DFT results

1. tetragonal SrAg$_{4}$Al$_{9}$ (I4/mcm): DFT (r2SCAN) enthalpy of formation -0.10 eV atom⁻¹
2. tetragonal Ni$_{15}$CuSn$_{4}$ (P4/mmm): DFT (r2SCAN) enthalpy of formation -0.08 eV atom⁻¹
3. triclinic Pd$_{5}$Cu$_{5}$Ag$_{2}$ (P$\bar{1}$): DFT (r2SCAN) enthalpy of formation -0.05 eV atom⁻¹
4. ErFe4Al8 (I4/mmm, No. 139): DFT (r2SCAN) enthalpy of formation -0.38 eV atom⁻¹
5. tetragonal Fe$_{4}$Al$_{3}$Ge (P4/mmm): DFT (r2SCAN) enthalpy of formation -0.08 eV atom⁻¹
6. orthorhombic HoAsSe (Pnma): DFT (r2SCAN) enthalpy of formation -1.66 eV atom⁻¹
7. orthorhombic Pd$_{4}$InSb$_{3}$ (Imm2): DFT (r2SCAN) enthalpy of formation -0.48 eV atom⁻¹
8. Co3Se8 (R-3): DFT (r2SCAN) enthalpy of formation -0.26 eV atom⁻¹
9. Pd5Ag2Zn (I4/mmm): DFT (r2SCAN) enthalpy of formation -0.17 eV atom⁻¹
10. monoclinic Rb$_{2}$Pb$_{2}$PaS$_{6}$ (C2/m): r2SCAN+rVV10 enthalpy of formation -1.23 eV atom⁻¹
11. monoclinic Gd$_{3}$Ni$_{19}$B$_{10}$ (C2/m): DFT (r2SCAN) enthalpy of formation -0.41 eV atom⁻¹
12. RuRhPdPt (P4mm): DFT (r2SCAN) enthalpy of formation -0.02 eV atom⁻¹
13. monoclinic Tl$_{3}$BiSn$_{2}$Te$_{6}$ (C2/m): r2SCAN+rVV10 enthalpy of formation -0.30 eV atom⁻¹
14. rhombohedral SrMgAg$_{4}$Zn$_{2}$ (R$\bar{3}$m): DFT (r2SCAN) enthalpy of formation -0.12 eV atom⁻¹
15. triclinic C$_{26}$H$_{10}$F$_{8}$ (P$\bar{1}$): r2SCAN+rVV10 enthalpy of formation -0.33 eV atom⁻¹
16. cubic Rb$_{2}$GaWF$_{6}$ (Fm$\bar{3}$m): r2SCAN+U enthalpy of formation -2.55 eV atom⁻¹